Calculated properties

compound  functional  shortest C-Cu distance (adsorbate C, surface Cu) [Å]  shortest N-Cu distance (adsorbate N, surface Cu) [Å]  shortest O-Cu distance (adsorbate O, surface Cu) [Å]  C-H bond length of the adsorbed species [Å]  r(C–C) within the adsorbate [Å]  C-N bond length of the adsorbed species [Å]
CH3C(N)(O)N adsorbate on Cu(111)  rev-vdW-DF2  2.23  1.89  2.06  1.10  1.52  1.50